{"formula": "InAlSe2", "sg": "I4/mcm", "xc": "r2SCAN", "bulk modulus B_0 [GPa]": 34}